| Crystal | Space group | Case | Theory | Remark | Formation energy E_f [eV] |
|---|---|---|---|---|---|
| GaF3 | R-3c | neutral F interstitial, 32-atom cell, F-rich | SevenNet-0 (machine-learned potential) | doubtful | 1.44 |
| GaBPAs | P3m1, #156 | neutral phosphorus-on-boron antisite defect (P_{B}), vs. pure elements, 36 atoms/cell | PET-OMat-S (machine-learned potential) | - | 0.75 |